Computed values

With DFT-PBEsol, we obtain for the (10-10) surface of trigonal Sc2Pd3Al in No. 164 (thickness t = 7.8 Å) a density of states within about 0.2 eV of the Fermi energy of 0.665 states/eV per atom.
Calculations on the (001) surface of CuZn2P2O8 in P-1 (6.1 Å film) with vdW-DF-C09 yield an ionization potential (IP) of 7.23 eV.
With DFT-r2SCAN, we obtain for Co substituting for Zr (CoZr) in tetragonal Zr2Si in No. 140 (1/16 substitution) a unit-cell parameter a of 6.556 angstrom, a length of lattice vector c of 5.295 angstrom, an average distance from the dopant site to its 15 nearest neighbors of 3.164 angstrom and a volume change per atom of -2.210 %.
With BEEF-vdW, we obtain for a neutral In vacancy (site 2 of 4) in ZnIn5Te8 in C2 (28-atom cell) a density of states within about 0.4 eV of the Fermi energy of 0.297 states/eV per atom.
Calculations on neutral interstitial O (O_i) in rhombohedral ordered GaP0.375As0.625 in No. 160 (48-atom cell, chemical potentials of the pure elements) with WC (remark: doubtful: it includes the strain energy of another functional's geometry) yield a formation enthalpy of -1.35 eV.
Calculations on La6Ag2Zn in P-3m1 with PET-MAD-S 1.6 (machine-learned potential) yield a formation energy from the elements of -0.15 eV per atom.
With DFT (LDA), we obtain for a 2D form of monoclinic In3Ga3Se4Te2 in No. 8 (1 monolayer) (remark: doubtful: it includes the strain energy of another functional's geometry) a formation energy from the elements of -0.38 eV per atom.
Calculations on a neutral Pb-on-Se antisite (next to 3 Ba, 2 Pb and 1 Sr) in Ba2SrPbSe4 in P2/m (32-atom cell) with DD-r2SCANH yield a calculated widest band gap in the vicinity of the Fermi level of 1.015 eV, a calculated gap between the highest occupied and lowest unoccupied levels of 1.015 eV, a total spin moment per cell of 2 μ_B and a highest spin moment of any atom of 0.517 μ_B.
Calculations on a neutral P antisite on the Sb site (PSb) in rhombohedral ordered GaP0.625Sb0.375 in No. 146 (32-atom cell, chemical potentials of the pure elements) with DFT (LDA) (remark: doubtful: it includes the strain energy of another functional's geometry) yield a formation enthalpy of -0.36 eV.
With DFT-r2SCAN, we obtain for the (100) surface of orthorhombic TaWMo2 in No. 71 (thickness t = 11.1 Å) a work function Φ of 4.11 eV.
With DFT-r2SCAN, we obtain for a neutral missing O atom (VO) (site 3 of 3) in monoclinic TlPO3 in No. 14 (40-atom cell, chemical potentials of the pure elements) a formation enthalpy of 3.84 eV.
Calculations on Li substituting for Ge (site 4 of 4) in SnGe2Te3 in Cm (1 in 12) with DFT-HSE06 yield a calculated widest band gap in the vicinity of the Fermi level of 0.718 eV and a calculated gap between the highest occupied and lowest unoccupied levels of 0.000 eV.